Relaxed structures from a DFT study of an O vacancy near the interface of SiO2 on 4H-SiC(1-100)

They can include metastable forms and reference structures, such as a clean host or a free molecule. Learned potentials proposed many of the starting structures, and made any amorphous part.

A periodic cell (C80H4O68Si112), relaxed in HSE06:
264
Lattice="12.3112 0 0 0 10.0772 0 -0.1149 0.7693 25.09" pbc="T T T"
Si 7.62 5.16 0.177
Si 4.522 5.274 0.175
C 7.763 7.066 0.196
C 1.488 7.178 0.247
C 4.604 7.187 0.16
H 3.033 10.022 0.18
Si 1.475 5.288 0.32
Si 10.744 5.138 0.361
C 10.74 7.03 0.372
C 6.072 4.571 1.048
Si 6.093 2.686 1.142
Si 3.023 2.78 1.121
C 9.146 4.535 1.13
Si 3.055 7.756 1.136
Si 6.165 7.764 1.056
Si 12.291 2.643 1.166
Si 9.181 2.69 1.234
C 12.297 4.529 1.18
C 3.031 4.673 1.187
Si 9.211 7.749 1.202
Si 12.277 7.754 1.189
C 3.04 9.624 1.204
C 6.165 9.648 1.168
C 9.188 9.646 1.19
C 12.231 9.632 1.204
Si 1.497 0.188 2.047
Si 4.59 0.197 2.026
C 1.527 2.081 2.032
C 4.546 2.096 2.003
Si 7.661 0.184 2.096
Si 10.719 0.18 2.103
C 7.629 2.08 2.071
C 10.739 2.074 2.076
Si 3.041 5.245 2.949
Si 6.107 5.211 2.871
Si 9.174 5.206 2.915
C 3.05 7.132 2.921
C 6.146 7.11 2.853
C 12.282 7.095 2.946
Si 12.278 5.195 2.951
C 9.204 7.101 2.95
Si 1.509 2.701 3.814
Si 4.566 2.704 3.795
Si 7.647 2.7 3.829
Si 10.737 2.698 3.835
C 1.507 4.59 3.841
C 4.582 4.595 3.802
C 7.638 4.588 3.8
C 10.722 4.585 3.815
Si 1.509 7.741 3.825
Si 4.6 7.746 3.782
Si 7.66 7.729 3.811
Si 10.743 7.725 3.837
C 1.496 9.629 3.823
C 4.591 9.635 3.805
C 7.663 9.617 3.849
C 10.731 9.614 3.856
Si 3.043 0.178 4.697
Si 6.119 0.181 4.706
Si 9.198 0.176 4.733
Si 12.275 0.179 4.721
C 3.039 2.075 4.696
C 6.106 2.075 4.687
C 9.195 2.073 4.715
C 12.277 2.076 4.707
Si 1.499 5.221 5.614
Si 4.582 5.221 5.579
Si 7.652 5.22 5.582
Si 10.729 5.219 5.593
C 1.505 7.115 5.605
C 4.592 7.118 5.568
C 7.661 7.112 5.586
C 10.739 7.109 5.607
Si 3.035 2.699 6.466
Si 6.117 2.698 6.453
Si 9.201 2.7 6.487
Si 12.268 2.701 6.478
C 3.046 4.59 6.489
C 6.113 4.586 6.459
C 9.196 4.589 6.477
C 12.26 4.59 6.492
Si 3.052 7.736 6.477
Si 6.126 7.739 6.467
Si 9.2 7.737 6.485
Si 12.273 7.736 6.498
C 3.039 9.625 6.475
C 6.123 9.627 6.476
C 9.205 9.626 6.5
C 12.273 9.624 6.493
C 1.488 2.074 7.35
C 4.581 2.072 7.319
C 7.656 2.074 7.346
Si 4.581 10.254 7.348
C 10.742 2.082 7.389
Si 1.498 10.257 7.369
Si 7.663 10.258 7.365
Si 10.743 10.261 7.39
Si 6.114 5.219 8.227
C 6.135 7.111 8.235
Si 3.045 5.217 8.275
Si 9.199 5.223 8.256
Si 12.252 5.22 8.274
C 3.053 7.112 8.263
C 9.202 7.115 8.259
C 12.265 7.113 8.28
Si 1.477 2.692 9.118
Si 4.585 2.699 9.071
Si 7.655 2.702 9.113
C 1.48 4.582 9.139
C 7.647 4.589 9.09
Si 1.504 7.737 9.145
Si 4.613 7.726 9.134
Si 7.666 7.742 9.14
C 1.491 9.624 9.148
C 4.587 9.61 9.113
C 7.671 9.628 9.135
Si 10.743 2.708 9.177
C 4.601 4.588 9.159
C 10.718 4.599 9.203
Si 10.722 7.742 9.174
C 10.748 9.632 9.167
C 3.044 2.041 9.899
C 6.101 2.065 9.948
C 9.187 2.074 10.01
Si 3.051 10.222 9.998
Si 6.12 10.259 9.983
Si 9.207 10.269 10.035
C -0.024 2.092 10.098
Si -0.034 10.265 10.077
Si 7.639 5.228 10.837
Si 1.471 5.229 10.905
C 1.508 7.12 10.921
C 4.657 7.108 10.918
C 7.672 7.128 10.92
Si 4.64 5.215 10.971
Si 10.706 5.251 11.009
C 10.703 7.145 10.979
Si 3.027 2.696 11.594
Si 6.061 2.672 11.7
C 3.024 4.584 11.726
C 6.128 9.671 11.747
Si 9.2 2.677 11.783
C 9.11 4.557 11.775
Si 3.1 7.691 11.76
Si -0.04 7.756 11.797
Si 6.168 7.797 11.816
C 3.063 9.564 11.781
C 9.21 9.691 11.822
Si -0.023 2.746 11.913
C 6.199 4.545 11.852
C 12.255 4.643 11.915
Si 9.165 7.815 11.852
C -0.031 9.62 11.876
C 1.607 2.051 12.636
C 4.506 2.087 12.572
C 7.593 2.113 12.625
Si 4.582 10.275 12.634
C 10.727 2.077 12.706
Si 1.558 10.224 12.672
Si 7.637 10.323 12.657
Si 10.746 10.28 12.787
O 8.69 4.928 13.13
O 3.269 6.921 13.213
O 12.229 7.095 13.297
Si 2.976 5.332 13.429
O 6.382 7.485 13.439
Si 7.151 4.439 13.52
O 8.968 7.553 13.478
Si 0.071 5.501 13.601
H 10.656 2.473 13.728
O 2.117 2.525 13.917
O 7.304 2.824 13.863
H 4.62 9.826 14.041
Si 3.756 2.78 14.102
O 1.553 5.242 14.174
O 1.71 9.739 14.208
O 7.599 9.707 14.167
O 3.998 4.405 14.296
Si 7.656 8.08 14.31
O 10.778 9.802 14.358
O 11.376 5.086 14.791
O 6.679 5.101 14.884
O 4.194 2.105 15.476
O 2.758 7.774 15.736
Si 1.74 9.039 15.657
O 7.667 7.779 15.892
Si 11.148 9.405 15.892
O 0.223 8.564 15.964
Si 11.294 4.714 16.362
Si 6.074 5.208 16.376
O 5.022 6.44 16.378
O 10.95 3.137 16.471
O 9.976 8.602 16.636
O 2.27 10.135 16.737
O 11.423 0.646 16.766
Si 3.965 7.563 16.805
Si 4.181 2.871 16.902
O 5.462 3.829 16.956
O 10.081 5.526 17.044
O 2.923 3.871 17.073
O 0.407 4.947 17.14
O 4.607 9.059 17.06
Si 8.537 8.164 17.258
Si 11.65 2.053 17.445
O 7.313 5.428 17.351
O 0.895 2.436 17.646
Si 3.582 10.182 17.697
Si 1.497 3.931 17.811
O 4.17 1.602 17.914
Si 8.759 5.714 17.98
O 7.793 9.45 18.013
O 3.271 7.136 18.21
O 11.038 2.143 18.925
O 8.856 4.466 19.095
O 3.192 9.629 19.169
O 1.782 4.311 19.354
Si 3.344 8.055 19.543
Si 8.025 10.189 19.483
O 9.596 9.79 19.636
O 7.908 1.799 19.696
O 4.822 7.822 20.141
Si 8.539 3.307 20.232
O 11.714 8.21 20.358
Si 11.256 2.203 20.525
O 2.096 7.655 20.459
O 7.012 9.356 20.498
Si 10.678 9.408 20.767
Si 1.196 4.358 20.858
O 9.875 2.86 21.039
O 0.168 3.123 21.02
O 0.409 5.773 21.026
O 11.501 0.695 21.075
Si 0.629 7.378 21.063
Si 6.105 8.103 21.074
O 6.939 6.714 21.226
O 7.752 4.21 21.378
O 2.421 4.162 21.937
O 9.687 8.975 21.958
Si 7.787 5.658 22.14
O 9.229 6.43 22.34
O 5.478 8.348 22.536
O 0.635 7.899 22.578
Si 9.374 7.886 23.073
O 2.931 8.98 23.136
Si 2.729 4.512 23.489
Si 4.468 8.933 23.627
O 7.308 5.472 23.695
Si 1.403 8.793 23.659
O 0.756 10.299 23.699
O 4.078 5.421 23.756
O 4.965 10.493 23.751
O 7.643 0.894 23.876
O 10.486 0.863 23.91
O 1.446 5.42 23.912
O 8.003 8.234 23.915
H 10.681 5.494 24.039
O 10.645 8.103 24.058
Si 11.974 1.032 24.579
Si 6.169 1.114 24.567
Si 9.063 1.201 24.617
O 2.849 3.266 24.564
O -0.101 2.648 24.778
O 5.957 2.721 24.756
O 9.075 2.821 24.825

A periodic cell (C160H8O137Si224, charge +2), relaxed in HSE06:
529
Lattice="12.3112 10.0772 0 -12.3112 10.0772 0 -0.1149 0.7693 25.09" pbc="T T T"
Si -4.684 5.157 0.225
Si 4.532 5.27 0.184
C -4.549 7.062 0.22
C 7.764 7.058 0.195
C -7.706 7.183 0.178
C 1.496 7.176 0.247
C 4.613 7.185 0.155
H -9.271 10.023 0.185
H 3.04 10.027 0.184
Si -4.682 15.228 0.189
Si 4.53 15.348 0.194
C 1.492 17.256 0.245
Si 1.484 5.285 0.326
Si 1.482 15.367 0.329
Si -1.562 5.139 0.374
C -1.568 7.029 0.381
Si -1.559 15.218 0.36
C -1.569 17.112 0.359
Si 3.033 2.778 1.139
Si -9.254 7.757 1.145
Si -6.145 7.762 1.074
Si 3.062 7.757 1.136
Si 6.169 7.764 1.059
Si -6.212 12.756 1.147
Si 3.029 12.856 1.141
C -6.231 14.643 1.051
C -3.155 14.612 1.133
C 6.074 14.647 1.075
Si -0.012 2.644 1.173
Si -3.122 2.691 1.245
C -3.155 4.536 1.155
C -0.006 4.53 1.186
C 3.04 4.672 1.194
Si -3.095 7.75 1.216
Si -0.027 7.753 1.192
Si 9.216 7.751 1.199
C -9.264 9.625 1.209
C -6.139 9.646 1.175
C -3.114 9.646 1.197
C -0.071 9.632 1.208
C 3.049 9.625 1.206
C 6.173 9.647 1.17
C 9.197 9.647 1.191
Si -0.013 12.72 1.171
Si -3.121 12.766 1.238
Si 6.099 12.761 1.154
C -0.01 14.609 1.182
C 3.035 14.749 1.198
Si -0.03 17.834 1.185
C -0.072 19.712 1.204
C 1.533 2.083 2.042
Si -7.715 10.274 2.033
Si 4.597 10.275 2.031
C -7.755 12.173 2.015
C 1.531 12.16 2.042
C 4.554 12.173 2.016
C -1.563 2.076 2.084
Si -10.807 10.268 2.052
Si -4.643 10.261 2.103
Si -1.583 10.258 2.109
Si 1.505 10.267 2.052
Si 7.669 10.262 2.099
Si 10.728 10.259 2.106
C -4.674 12.157 2.075
C -1.564 12.153 2.081
C 7.636 12.157 2.079
Si -6.201 5.213 2.891
Si -3.127 5.209 2.934
Si 6.115 5.212 2.877
C -6.161 7.112 2.869
C 3.058 7.135 2.923
C 6.152 7.111 2.855
Si -3.129 15.285 2.92
C -3.101 17.181 2.948
C -0.025 17.176 2.943
C 3.054 17.212 2.929
Si -0.024 5.198 2.958
Si 3.049 5.248 2.955
C -3.101 7.104 2.963
C -0.023 7.098 2.95
Si -0.027 15.275 2.954
Si 3.046 15.326 2.96
Si -1.565 2.702 3.843
Si 1.517 2.705 3.823
C -4.665 4.592 3.814
C -1.578 4.589 3.826
C 1.516 4.594 3.848
C 4.59 4.598 3.808
Si -7.707 7.75 3.791
Si -4.646 7.733 3.822
Si -1.56 7.73 3.844
Si 1.516 7.745 3.827
Si 4.607 7.75 3.784
Si 7.667 7.733 3.811
C -10.809 9.633 3.829
C -7.713 9.638 3.813
C 1.504 9.633 3.829
C 4.599 9.638 3.81
Si -7.736 12.784 3.804
Si -4.657 12.78 3.834
Si -1.567 12.778 3.84
Si 1.514 12.782 3.823
Si 4.572 12.785 3.805
Si 7.654 12.781 3.837
C -4.664 14.668 3.804
C -1.583 14.666 3.82
C 1.511 14.672 3.848
C 4.585 14.675 3.816
Si -1.562 17.807 3.837
Si 1.513 17.822 3.828
C -4.64 9.621 3.856
C -1.572 9.618 3.863
C 7.671 9.621 3.853
C 10.739 9.618 3.86
Si -0.028 0.184 4.725
C -0.026 2.081 4.716
Si -9.261 10.26 4.702
Si -6.185 10.263 4.713
Si -3.105 10.258 4.738
Si -0.028 10.261 4.726
Si 3.05 10.261 4.701
Si 6.126 10.264 4.709
Si 9.206 10.259 4.735
C -9.263 12.156 4.704
C -6.196 12.156 4.695
C -3.109 12.155 4.721
C -0.028 12.158 4.715
C 3.045 12.156 4.704
C 6.114 12.156 4.695
C 9.203 12.155 4.722
Si -4.652 5.226 5.593
Si -1.572 5.226 5.601
Si 1.508 5.227 5.619
Si 4.591 5.227 5.583
C -7.714 7.124 5.579
C -4.643 7.118 5.598
C -1.564 7.115 5.616
C 1.512 7.121 5.609
C 4.599 7.123 5.571
C 7.669 7.117 5.588
Si -4.651 15.303 5.585
Si -1.575 15.302 5.597
Si 1.505 15.304 5.62
Si 4.587 15.305 5.589
C -1.564 17.192 5.609
C 1.511 17.198 5.611
Si -0.033 2.709 6.485
C -3.105 4.596 6.486
C -0.041 4.598 6.502
C 3.056 4.597 6.497
Si -6.179 7.746 6.475
Si -3.103 7.745 6.492
Si -0.03 7.744 6.502
Si 3.058 7.743 6.476
Si 6.134 7.746 6.465
C -9.263 9.632 6.482
C -6.18 9.634 6.485
C -3.098 9.633 6.508
C -0.03 9.632 6.5
C 3.047 9.632 6.48
C 6.131 9.633 6.48
C 9.214 9.633 6.504
Si -9.267 12.783 6.472
Si -6.186 12.782 6.46
Si -3.103 12.783 6.491
Si -0.036 12.785 6.484
Si 3.041 12.784 6.472
Si 6.123 12.784 6.459
Si 9.21 12.785 6.492
C -6.19 14.67 6.465
C -3.108 14.673 6.483
C -0.045 14.675 6.5
C 3.05 14.675 6.5
C 6.119 14.671 6.47
Si -3.103 17.822 6.484
Si -0.031 17.821 6.499
Si 3.058 17.82 6.483
C -0.029 19.709 6.499
Si 4.589 10.264 7.349
C -7.722 12.157 7.33
C 4.587 12.158 7.327
C -1.559 2.091 7.398
C 1.499 2.082 7.359
Si -10.802 10.265 7.372
Si -7.722 10.262 7.354
Si -4.64 10.266 7.37
Si -1.56 10.268 7.394
Si 1.506 10.265 7.372
Si 7.671 10.268 7.363
Si 10.753 10.271 7.39
C -4.648 12.16 7.354
C -1.562 12.168 7.397
C 1.495 12.16 7.358
C 7.663 12.16 7.352
C -6.169 7.121 8.246
C 6.143 7.12 8.237
Si -6.189 15.305 8.229
Si 6.12 15.306 8.233
Si -3.102 5.233 8.262
Si -0.049 5.23 8.281
Si 3.054 5.226 8.279
C -3.101 7.125 8.27
C -0.038 7.122 8.289
C 3.059 7.121 8.263
Si -3.103 15.308 8.258
Si -0.052 15.306 8.278
Si 3.051 15.304 8.282
C -3.1 17.202 8.263
C -0.038 17.199 8.287
C 3.06 17.198 8.273
Si 1.49 2.703 9.123
C -4.656 4.6 9.095
C 1.491 4.593 9.15
Si -7.691 7.737 9.141
Si 1.512 7.748 9.146
Si 4.616 7.737 9.122
Si -4.638 7.754 9.147
Si 7.674 7.754 9.131
C -7.714 9.621 9.124
C -4.632 9.639 9.144
C 4.596 9.62 9.119
C 7.68 9.638 9.138
Si -7.717 12.785 9.079
Si -4.647 12.789 9.117
Si 1.485 12.779 9.123
Si 4.59 12.788 9.074
Si 7.662 12.792 9.113
C -4.657 14.677 9.098
Si 1.512 17.825 9.149
Si -1.556 2.721 9.182
C -1.583 4.611 9.214
C 4.611 4.598 9.168
Si -1.581 7.754 9.181
C -10.807 9.634 9.153
C -1.555 9.643 9.175
C 1.501 9.635 9.153
C 10.759 9.643 9.172
Si -1.561 12.794 9.181
C -1.586 14.687 9.21
C 1.485 14.67 9.152
C 4.606 14.676 9.169
Si -1.58 17.831 9.17
C -9.258 12.129 9.914
C 3.051 12.13 9.909
Si -9.25 10.233 10.005
Si 3.058 10.234 10
Si -6.182 10.271 9.991
Si -3.096 10.279 10.04
Si 6.128 10.274 9.978
Si 9.217 10.284 10.025
C -6.199 12.157 9.962
C -3.117 12.163 10.02
C 6.109 12.153 9.953
C 9.195 12.164 10.013
C -0.009 2.106 10.11
Si -0.024 10.276 10.078
C -0.016 12.181 10.106
Si -0.016 20.357 10.071
Si -4.664 5.244 10.836
Si -4.663 15.316 10.839
Si 1.483 5.244 10.911
C -7.649 7.12 10.93
C -4.633 7.141 10.931
C 1.518 7.133 10.925
C 4.655 7.119 10.907
C 7.676 7.142 10.922
Si 1.478 15.319 10.915
C 1.513 17.209 10.932
Si 4.647 5.226 10.971
Si -1.594 5.267 11.017
C -1.6 7.159 10.992
Si -1.597 15.338 11.009
Si 4.644 15.304 10.976
C -1.602 17.234 10.983
Si -9.271 12.783 11.607
Si 3.032 12.784 11.602
C 3.037 4.594 11.738
Si -6.239 12.763 11.71
Si 6.064 12.764 11.698
C 3.027 14.671 11.742
C -3.193 4.578 11.779
Si 3.105 7.706 11.76
Si -6.138 7.812 11.824
Si -0.029 7.771 11.8
Si 6.155 7.813 11.772
C -9.236 9.576 11.795
C 3.074 9.577 11.788
C -6.173 9.688 11.759
C -3.094 9.704 11.831
C 6.142 9.686 11.756
C 9.223 9.702 11.826
Si -3.104 12.768 11.787
Si 9.211 12.782 11.774
C 6.206 14.632 11.847
C -3.191 14.65 11.781
Si -0.032 17.847 11.799
Si 3.108 17.779 11.77
Si -3.137 17.904 11.832
Si -0.002 2.768 11.922
C -0.042 4.662 11.93
Si -3.14 7.826 11.863
C -0.019 9.634 11.878
Si -0.016 12.832 11.916
C -6.101 14.644 11.873
C -0.057 14.733 11.934
C -0.01 19.713 11.872
Si -7.717 10.289 12.645
Si 4.587 10.292 12.639
Si 7.655 10.36 12.633
C 1.612 12.138 12.646
C -7.789 12.182 12.586
C -4.708 12.211 12.644
C 4.513 12.18 12.588
C 7.606 12.214 12.623
C -1.575 2.104 12.695
C 1.626 2.064 12.668
Si -10.735 10.235 12.685
Si 1.566 10.235 12.678
Si -4.663 10.339 12.668
Si 10.774 10.318 12.738
C -1.578 12.169 12.708
Si -1.554 10.295 12.776
O -3.618 4.943 13.136
O -3.599 15.024 13.144
O 3.292 6.938 13.214
O 3.261 17.006 13.225
O -0.056 7.119 13.305
O -0.104 17.192 13.309
Si 2.998 5.35 13.431
O 6.332 7.492 13.421
Si 2.971 15.418 13.443
O -5.931 7.509 13.452
O -3.342 7.57 13.494
Si -5.137 14.533 13.524
Si 7.15 14.527 13.502
O -3.365 17.642 13.482
Si 0.096 5.527 13.612
Si 0.069 15.601 13.609
H -1.646 2.48 13.724
H -1.646 12.553 13.734
O 2.113 12.611 13.93
O -4.987 12.926 13.891
O 7.319 12.914 13.866
O 2.151 2.533 13.951
H 4.638 9.837 14.045
H -7.683 9.847 14.055
Si -8.521 12.884 14.115
Si 3.751 12.867 14.117
O 1.58 5.256 14.184
Si 7.605 8.099 14.211
O -10.602 9.722 14.225
O -4.702 9.729 14.183
O 1.722 9.749 14.219
O 7.625 9.74 14.182
O 1.542 15.337 14.195
O 4.034 4.438 14.311
Si -4.656 8.101 14.317
O 10.842 9.867 14.329
O 3.975 14.49 14.329
O -1.507 9.829 14.352
O -5.707 5.112 14.833
O -0.894 5.141 14.829
O -5.519 15.211 14.944
O -0.929 15.223 14.858
O -8.032 12.235 15.489
O 4.179 12.178 15.493
O 2.789 7.775 15.723
Si 1.749 9.032 15.656
O 2.821 17.822 15.737
Si 1.801 19.082 15.662
Si -1.032 19.583 15.825
O -4.655 7.81 15.909
O 7.569 7.951 15.869
Si -1.147 9.424 15.876
O 0.228 8.563 15.969
O 0.249 18.613 15.968
O -1.207 3.126 16.442
Si -0.906 4.718 16.385
O 5.094 6.464 16.437
Si -0.925 14.778 16.394
Si 6.132 15.228 16.37
Si -6.2 15.306 16.395
O -7.199 6.407 16.492
O 9.897 8.892 16.526
O -2.363 8.687 16.612
O -1.365 13.233 16.55
Si 8.355 9.017 16.743
O -9.983 10.101 16.745
Si -8.296 7.526 16.832
Si 3.968 7.564 16.814
O 2.28 10.107 16.762
O -0.848 10.741 16.753
O 11.605 10.744 16.763
Si -8.032 12.942 16.937
Si 4.201 12.929 16.924
O -6.719 13.911 17.014
O 5.495 13.865 16.968
O 3.055 3.893 17.15
O 0.531 4.952 17.139
O -7.651 9.02 17.085
O 4.631 9.047 17.086
O 2.96 13.947 17.136
O -4.815 5.207 17.185
O -2.112 5.439 17.161
Si -3.813 8.323 17.227
O 0.452 15.037 17.195
O -2.224 15.519 17.184
O -4.879 15.617 17.393
Si -0.528 2.08 17.461
Si -0.63 12.111 17.49
O 1.014 2.458 17.725
Si -8.67 10.149 17.715
Si 3.585 10.162 17.727
O 0.916 12.522 17.666
Si -3.537 14.962 17.845
Si 1.609 3.962 17.859
O 7.69 9.864 17.883
O -8.057 11.647 17.913
O 4.182 11.655 17.935
Si 1.542 14.001 17.872
Si -3.488 5.507 18.006
O -4.561 9.576 17.99
O 3.248 7.11 18.189
O 3.246 17.195 18.2
O -3.648 7.109 18.32
O -1.24 2.125 18.899
O -1.252 12.19 18.966
O -3.546 13.931 18.996
O -3.45 4.355 19.166
O -9.074 9.6 19.185
O 3.201 9.584 19.191
O 1.857 4.352 19.399
O 1.778 14.361 19.416
Si 3.312 8 19.547
Si 7.987 10.241 19.54
Si -9.004 8.014 19.55
O -2.737 9.717 19.642
O 9.514 9.682 19.562
Si -4.329 10.037 19.554
O 7.897 11.86 19.835
O -4.528 11.672 19.944
O 4.792 7.721 20.129
O -7.567 7.697 20.195
O 2.059 7.589 20.44
O -0.638 8.093 20.37
O 6.964 9.268 20.366
Si -3.83 13.081 20.431
Si 8.579 13.341 20.351
O 2.007 17.719 20.402
O -0.69 18.184 20.354
Si -1.004 2.147 20.503
O -5.323 9.146 20.491
Si -1.019 12.174 20.571
Si -1.692 19.417 20.725
Si -1.645 9.313 20.765
Si 1.236 4.315 20.892
Si 1.185 14.396 20.921
O 0.245 3.035 20.983
O -0.757 10.652 21.037
O 11.48 10.684 20.981
O -2.365 2.796 21.07
O 0.405 5.7 21.089
Si 0.608 7.308 21.089
Si -6.266 7.95 21.11
Si 6.071 8.031 21.053
O -2.432 12.742 21.137
O 0.157 13.15 21.065
O 0.381 15.804 21.073
Si 0.579 17.415 21.074
O 6.929 6.652 21.208
O -5.46 6.556 21.275
O -4.498 14.253 21.359
O 7.806 14.214 21.49
O 9.616 8.979 21.929
O 2.451 4.117 21.968
O -2.643 8.961 21.972
O 2.42 14.204 21.973
Si -4.529 5.607 22.21
Si -4.509 15.711 22.154
O -3.081 16.508 22.31
O -3.111 6.425 22.351
O 5.478 8.346 22.503
O 0.638 7.89 22.579
O -6.849 8.28 22.564
O 0.617 17.991 22.564
Si -2.957 7.875 23.094
O -9.379 8.965 23.132
O 2.94 8.97 23.124
Si -2.958 17.964 23.068
Si 2.75 4.495 23.516
Si 2.743 14.579 23.52
Si -7.845 8.912 23.642
Si 4.476 8.927 23.621
Si 1.411 8.788 23.659
O -11.555 10.299 23.692
O 0.762 10.294 23.697
O -7.324 10.466 23.742
O 4.988 10.481 23.74
O -4.979 15.52 23.697
Si 1.403 18.869 23.656
O -4.99 5.436 23.758
O 4.099 5.409 23.765
O 4.093 15.487 23.773
O 1.466 5.411 23.918
O -4.326 8.221 23.932
O 7.978 8.21 23.9
O -1.815 10.941 23.911
O 10.494 10.946 23.905
O -4.656 10.972 23.875
O 7.654 10.973 23.876
O 1.46 15.498 23.919
H -1.627 15.575 24.037
O -1.684 18.188 24.039
H -1.636 5.493 24.052
O -1.677 8.097 24.064
Si -0.329 1.036 24.582
O 2.865 3.252 24.585
Si -0.326 11.106 24.585
Si -6.134 11.178 24.572
Si 6.179 11.19 24.572
Si -3.236 11.275 24.625
Si 9.074 11.285 24.622
O 2.856 13.333 24.586
O -0.091 2.651 24.782
O -0.091 12.723 24.782
O -6.351 12.786 24.758
O 5.961 12.795 24.764
O -3.227 12.897 24.827
O 9.084 12.903 24.833
